DFT results

Q: What does rev-vdW-DF2 give for the WOF4 adsorbate on a tetragonal WSi2(112) slab with Si termination and a pre-existing I adlayer of 5.6 atoms nm⁻² (simulation cell of 1.24 nm² in the surface plane) (remark: the surface itself rearranges; the layer has a lower arrangement that the search missed; may include a further rebuilding of the surface)?
A: The longest W-F bond length within the adsorbate is 1.88 Å and the W-O bond length within the adsorbate is 1.69 Å.